{"compound": "the reaction Si2H6* → 2 SiH3* on Si-terminated NiSi2(111) precovered with 5.2 CH2CHCH2 per nm²", "system": "1.15 nm² cell", "method": "harmonic transition-state theory on rev-vdW-DF2", "remark": "this method missed its lab check on clean surfaces' barriers; the layer has a lower arrangement that the search missed; the surface itself rearranges; counts from the reactant's rearranged layer; the search may have missed a lower arrangement of the layer; no saddle, and the path may rise further", "log10 of the unblocked reaction probability per gas-surface encounter at 300 °C (no blocking by the layer)": -22.4}
{"compound": "GeO₂ in the amorphous state", "system": "one He atom, at the minimum-energy site of one simulation cell, centre 3.09 Å from the closest atom of the guest-free glass, closest contact He···O = 3.08 Å", "method": "r2SCAN+rVV10", "remark": "not checked against measurements; a learned potential made the glass", "insertion energy (from the gas phase, negative when bound) [eV]": -0.04, "zero-point correction to the dissolution energy [eV]": 0.01}
{"compound": "Si₀.₅Ge₀.₅(100) passivated with OH on the Si end and H on the Ge end of every dimer, switching sides from one dimer to the next in the row", "system": "surface Si atom (bonded to Si and 2 Ge, and to C of the adsorbate; 1.5 Å below the adsorbate-free surface's top heavy atom) beside reacted AlEt3 (split into C4H11AlO (with OH from the slab, with no bond to the surface) and C2H5 (on Si)), adsorbate coverage of 0.82 per nm²", "method": "HSE06 ΔSCF on r2SCAN+rVV10 geometries", "remark": "its lab check passed, but had no case like this; one random arrangement of the alloy; other products may be lower", "Si 2p3/2 BE (vs. E_vac of the adsorbate-free surface, one-point calibration to experiment) [eV]": 103.99, "Si 2p3/2 CLS relative to the substrate component [eV]": 0.26}
{"compound": "trimethylsilylated α-cristobalite SiO₂(101) (2.4 OSiMe3/nm², 2.4 OH/nm²)", "system": "O atom (in a molecule with no bond to the surface; bonded to C; accepting an H bond from O) of intact adsorbed CF3COOH, adsorbate coverage of 0.61 per nm²", "method": "HSE06 ΔSCF on r2SCAN+rVV10 geometries", "remark": "its lab check passed, but had no case like this; one of several forms of this termination; at best metastable, as a reacted form is lower", "O 1s BE (vs. E_vac of the adsorbate-free surface, one-point calibration to experiment) [eV]": 537.97, "O 1s CLS relative to the substrate component [eV]": 0.74}
{"compound": "polar orthorhombic (Pca21) HfO2 with In on 6.25% of the cation sites and compensating vacancies on 1.56% of the O sites", "system": "(111) film at +2% biaxial strain, one quasi-random Hf30In2O63 cell, uniform polarization reversal with the polar and spacer layers swapping roles", "method": "DFT-LDA", "remark": "not checked against measurements", "reaction energy of polarization switching, E_final − E_initial, without dopant rearrangement [meV per formula unit]": 5.6, "Ps = ΔP/2 along the c axis [μC/cm2]": 48.5}
{"compound": "hydroxylated wurtzite ZnO(0001), with 5.6 bridging OH per nm²", "system": "In atom (in C4H10In; bonded to 2 C, and to 2 O of the surface) of the adsorbed product of the step O-H* + InEt3 → O-InEt2* + C2H6, coverage 0.92 per nm²", "method": "r2SCAN ΔSCF on r2SCAN+rVV10 geometries", "remark": "its lab check passed, but had no case like this; the slab has an unscreened polarization field; the slab's own field lowers the top's lines by roughly 0.2 eV against the substrate's; its calibration, in a metal, may not carry over; the product may have lower forms", "In 3d5/2 BE (vs. E_vac of the adsorbate-free surface, one-point calibration to experiment) [eV]": 447.30}
{"compound": "lone zirconium atom on a free-standing one-layer 1T-HfSe₂ membrane with one missing Se atom in the top face", "method": "HSE06+rVV10 on r2SCAN+rVV10 geometries", "remark": "the same calculation in r2SCAN+rVV10 missed its lab check; a site away from the opening is lower", "depth of the deepest binding site below the free-atom energy (positive if bound) [eV]": 5.24, "energy of the most strongly bound site measured from the adatom state on the pristine sheet [eV]": -0.48}
{"compound": "Ni", "space_group": "Fm-3m", "system": "in shear on (001) along [110], other stresses relaxed", "method": "GGA-PBEsol", "total magnetic moment per 1-atom cell at 0% shear strain [μB]": 0.62, "total magnetic moment per 1-atom cell at 1.4% shear strain [μB]": 0.62, "total magnetic moment per 1-atom cell at 3.5% shear strain [μB]": 0.62, "total magnetic moment per 1-atom cell at 7% shear strain [μB]": 0.62, "total magnetic moment per 1-atom cell at 10.5% shear strain [μB]": 0.62, "total magnetic moment per 1-atom cell at 14% shear strain [μB]": 0.62}
{"compound": "fourth transition state in the aqueous cleavage of the Ge-O bond of Ge(OH)-OGeOH (a cluster model of GeO) by HF with H3O⁺", "system": "3 further explicit waters, etchant at 1 mol/L, its parts already together, associative path; at this point: Ge-O forms and Ge-O breaks", "method": "B3LYP-D4/C-PCM", "Ge(central)–O(leaving) bond length [Å]": 3.460, "magnitude of the unstable-mode frequency [cm-1]": 32, "d(Ge–O) of the forming bond [Å]": 2.078, "angle between the forming bond and the leaving-group bond [°]": 146}
{"compound": "reaction Ru(tmm)(CO)3* → Ru(tmm)(CO)2* + CO* on Ru(10-15) precovered with 8.9 NH per nm²", "system": "1.69 nm² cell, tmm: trimethylenemethane", "method": "harmonic transition-state theory on optB88-vdW//rev-vdW-DF2", "remark": "the same calculation in rev-vdW-DF2 missed its lab check on clean surfaces' barriers; may be too fast, as any rise to the separated fragments isn't counted", "log10 k_fwd (s⁻¹) at 200 °C": 10.8, "log10 k_fwd (s⁻¹) at 300 °C": 11.2, "log10 k_fwd (s⁻¹) at 400 °C": 11.4, "log10 of the unblocked reaction probability per gas-surface encounter at 300 °C (no blocking by the layer)": 0.0}
{"compound": "amorphous indium gallium zinc oxide with an atomic ratio of In:Ga:Zn = 2:3:1", "system": "In atom (bonded to 5 O and 1 H; to 6 O without the defect; 2.27 Å from the defect) at an O vacancy holding one H (charge -1; as H on metal; the missing O was bonded to 2 In and 2 Ga; nearest metals Ga at 1.8 Å, In at 2.4 Å, Ga at 2.5 Å, In at 3.1 Å and In at 3.3 Å)", "method": "LAK on r2SCAN geometries", "remark": "such values missed their lab check, which had only other elements; a learned potential made the glass; it may ionize in a larger cell; metals trap two of the electrons, and in HSE06 such forms are almost never as stable as charge +1", "¹¹⁵In nuclear quadrupole coupling constant (C_Q) [MHz]": 124}
{"compound": "amorphous ternary oxide containing gallium and zinc in a mole ratio of 1 to 5", "system": "Zn atom (bonded to 4 O at 1.93 to 2.05 Å), pristine, quenched model 4", "method": "r2SCAN with semicore states", "remark": "such values missed their lab check; a learned potential made the glass", "electric quadrupole interaction constant C_Q(⁶⁷Zn) [MHz]": 16.1}
{"compound": "solid Ag4(C6H14PSSe)4 (C6H14PSSe has SMILES CC(C)P(=S)([Se-])C(C)C)", "system": "molecular crystal, P21/c, Z = 4 (primitive cell), ordered model of the disordered structure", "method": "rev-vdW-DF2", "shortest intermolecular silver–carbon contact distance [Å]": 4.06}
{"compound": "(Mg, Hf)-codoped w-AlN with Mg on 8.33% and Hf on 8.33% of cation sites", "system": "film orientation (0001), biaxial strain -1%, one Al₄₀Mg₄Hf₄N₄₈ SQS, switching path: uniform, via layered hexagonal", "method": "DFT-LDA", "remark": "not checked against measurements", "barrier height for polarization switching [meV per formula unit]": 368.0, "reaction energy of polarization switching, E_final − E_initial, without dopant rearrangement [meV per formula unit]": 5.3, "Ps = ΔP/2 along the c axis [μC/cm2]": 130.8}
{"compound": "indium dangling bond with two P neighbours and one O neighbour plus an added Cl atom, near a HfO₂/InP(001) (In-terminated) interface", "system": "in InP, 1.0 Å from the lower cation-terminated InP(001)/HfO₂ interface (no. 2)", "method": "r²SCAN", "remark": "one site in one model; shallow levels aren't counted; a lower structure may be missing; the passivant also bonds to other atoms", "most stable defect charge state with the Fermi energy at the valence-band maximum of InP [e]": 2, "thermodynamically stable charge state at EF = E_CBM in InP [e]": 0.00}
{"compound": "hexagonal wurtzite Al₀.₇₅Sc₀.₂₅N with a cation-site Si fraction of 8.33% and an anion-site C fraction of 8.33%", "system": "zero stress, single Al₃₂Sc₁₂Si₄C₄N₄₄ SQS, homogeneous polarization switching via the nonpolar h-BN-like phase", "method": "DFT-LDA", "remark": "not checked against measurements", "barrier height for polarization switching [meV per formula unit]": 128.7, "reaction energy of polarization switching, E_final − E_initial, without dopant rearrangement [meV per formula unit]": 43.2, "Ps = ΔP/2 along the c axis [μC/cm2]": 117.7}
{"compound": "planar-constrained hexagonal h-ZnO with 8.33% of the cations replaced by Be", "system": "pinned to the wurtzite polymorph's (0001) surface mesh, biaxial in-plane strain of -2%, cation disorder from a single Zn₄₄Be₄O₄₈ SQS", "method": "r2SCAN+rVV10", "remark": "not checked against measurements", "a-axis lattice constant [Å]": 3.115, "cell length c [Å]": 5.322}
{"compound": "bare p(2×2) buckled-dimer (100) surface of silicon modified by adding 6.8 HCl per square nanometer", "system": "recoil ejection of H from the surface, momentum imparted along the outward normal to H lying 1.87 Å below the uppermost atom and held to the surface by 1 H-Si bond, 1.18 nm² surface cell at 0 K", "method": "r2SCAN molecular dynamics", "remark": "not checked against measurements", "estimated outward kinetic energy Ek retained by the hydrogen atom after ejection by a recoil of 3.861 eV [eV]": 0.09, "estimated outward kinetic energy Ek retained by the hydrogen atom after ejection by a recoil of 4.032 eV [eV]": 0.33, "estimated outward kinetic energy Ek retained by the hydrogen atom after ejection by a recoil of 4.368 eV [eV]": 0.75, "estimated outward kinetic energy Ek retained by the hydrogen atom after ejection by a recoil of 5.127 eV [eV]": 1.58}
{"compound": "AlH₃I* + Cu* → AlH₂I* + CuH* step on Al/Cu-terminated θ-phase CuAl₂(101)", "method": "RPBE//rev-vdW-DF2", "activation energy relative to the separately adsorbed reactants [eV]": 0.37}
{"compound": "interstitially incorporated Ir in amorphous LaAlO₃", "system": "charge -1, Fermi level at the gap centre, ⟨lowest-energy site⟩ averaged over the simulation cells", "method": "HSE06 on r2SCAN geometries", "remark": "not checked against measurements; a learned potential made the glass", "solution energy relative to a free iridium atom [eV]": -2.57}
{"compound": "B3 aluminum arsenide", "system": "Ge-for-Al substitution, total magnetic moment 0 μB for q = +1 and 1 μB for q = 0", "method": "HSE", "donor level (+/0) above Ev [eV]": 1.87, "donor level (+/0) below Ec [eV]": 0.22}
{"compound": "amorphous ternary oxide containing indium and gallium in a mole ratio of 1 to 5", "system": "In atom (bonded to 5 O and 1 H; to 6 O without the defect; 1.86 Å from the defect) at an O vacancy holding one H (charge -1; as H on metal; the missing O was bonded to 1 In and 2 Ga; nearest metals Ga at 1.3 Å, Ga at 2.0 Å, In at 2.2 Å, Ga at 3.5 Å and Ga at 3.6 Å)", "method": "r²SCAN", "remark": "not checked against measurements; a learned potential made the glass; metals trap two of the electrons, and in HSE06 such forms are almost never as stable as charge +1; without the cell's charged background, about 0.2 eV higher per unit of positive charge; with the core hole its sign may differ", "initial-state In 1s core-level shift (CLS) from the mean In binding energy in the defect-free film [eV]": 0.00, "initial-state In 1s core-level binding energy shift relative to the same atom in the defect-free structure [eV]": 0.09}
{"compound": "(0001)-oriented SiC (4H polytype) with one OH bonded to each uppermost silicon atom", "system": "band of the O-H stretch of hydrogen-bonded OH bonded to Si (11 modes per cell) at the reacting site before the step O-H* + HfCl4 → O-HfCl3* + HCl, computational cell 1.0 nm² in area", "method": "GGA-PBEsol", "remark": "an idealized termination", "intensity-weighted band centre (harmonic) [cm-1]": 3457}
{"compound": "NH2 adsorbed on fluorinated MgO(111), with 13.1 bridging F per nm²", "system": "coverage 1.09 per nm², intact", "method": "r2SCAN+rVV10", "Bader charge on the adsorbate (net, positive for electron loss) [e]": 0.01, "vacuum level shift upon adsorption [eV]": -0.17, "absolute net spin population of the adsorbate from Hirshfeld analysis [μB]": 0.96}
{"compound": "the reaction MoH2(EtCp)2* → MoH2(cyclo[C(CHCH3)CHCHCHCH])(EtCp)* + H* on Mo(110) precovered with 1.7 (EtCp) per nm²", "system": "1.75 nm² cell", "method": "harmonic transition-state theory on RPBE//rev-vdW-DF2", "remark": "may be too fast, as any rise to the separated fragments isn't counted", "log10 of the unblocked reaction probability per gas-surface encounter at 300 °C (no blocking by the layer)": -10.3}
{"compound": "gas-phase dissociative electron attachment e⁻ + CrO2(OiPr)2 → CrO2(OiPr) + OiPr⁻", "method": "ωB97M-V//ωB97X-D3(BJ)", "remark": "not checked against measurements; the double hybrid and the other functionals disagree", "thermochemical onset at 0 K [eV]": 1.18}
{"compound": "amorphous ternary oxide containing gallium and zinc in a mole ratio of 5 to 1", "system": "O atom (bonded to 2 Ga and 1 Zn; 2.85 Å from the defect) at an O vacancy holding two H (charge 0; as two H on metals; the missing O was bonded to 3 Ga; nearest metals Ga at 1.7 Å, Ga at 1.9 Å, Ga at 2.0 Å, Ga at 3.2 Å and Zn at 3.2 Å)", "method": "r²SCAN", "remark": "such values missed their lab check; a learned potential made the glass; includes a lasting rearrangement of the glass; the sign means little, as η is near 1", "¹⁷O quadrupole coupling C_Q (eQV_zz/h) [MHz]": -4.28, "EFG asymmetry parameter η": 1}
{"compound": "HfN (hafnium nitride)", "space_group": "Fm3̄m, cubic", "system": "unsupported Ø 1.05 nm nanowire with [110] axial orientation, made, wire stoichiometry Hf₁₂N₁₂, 24 atoms in the 1D unit cell, competing state with no spin polarization", "method": "PBEsol on rescaled r2SCAN geometries", "relative energy per cell of 24 atoms (reference spin state: largest moment 0.28 μB, sum of moments 0.65 μB) [eV]": 0.061}
{"compound": "the reaction Zr(N(CH3)2)4(g) + 3/2 [AlI3]2(g) + 5/2 H2(g) → ZrAl3(s) + 4 CH3NCH2(g) + 9 HI(g)", "method": "r2SCAN+rVV10//rev-vdW-DF2", "remark": "this method missed its lab check, putting depositions too far uphill", "reaction energy (electronic) [eV]": 15.28, "Gibbs free energy change at 200 °C for gaseous reactants and products each at 1 bar [eV]": 8.89, "Gibbs free energy change at 300 °C for gaseous reactants and products each at 1 bar [eV]": 7.76, "Gibbs free energy change at 400 °C for gaseous reactants and products each at 1 bar [eV]": 6.64}
{"compound": "amorphous indium gallium zinc oxide with an atomic ratio of In:Ga:Zn = 1:3:6", "system": "Zn atom (bonded to 4 O at 1.88 to 2.06 Å), pristine, quenched model 8", "method": "r2SCAN with semicore states", "remark": "such values missed their lab check; a learned potential made the glass; the sign means little, as η is near 1", "electric quadrupole interaction constant C_Q(⁶⁷Zn) [MHz]": 25.0}
{"compound": "amorphous HfAl2O5", "system": "reaction Hf-O + H2 → Hf-H + H-O of one molecule with one Hf-O bond, at one 2.07 Å bond picked for a low product, with the attacked Hf bonded to 7 O, and the leaving O to 2 Al and 1 Hf at angles of 103° and 104° to the bond, at the transition state", "method": "r2SCAN+rVV10", "remark": "a learned potential made the glass; the attacked bond doesn't fully break; a higher saddle may lie on the way", "distance of the departing oxygen atom from the attacked hafnium atom [Å]": 2.31, "d(Hf–H) between the attacked atom and the attacking atom from the molecule [Å]": 1.88, "H(attacking)–H(transferred) distance [Å]": 1.53, "d(O_leaving–H_transferred) [Å]": 1.00}
{"compound": "SiI₂OCH₃* → CH₃O* + SiI₂* on the Si-terminated ZrSi₂(021) surface (c < a < b)", "method": "r2SCAN+rVV10//rev-vdW-DF2", "remark": "the same calculation in rev-vdW-DF2 missed its lab check; a lower path, on which other bonds change too, may exist", "energy barrier for the surface reaction from the adsorbed initial state [eV]": 1.08}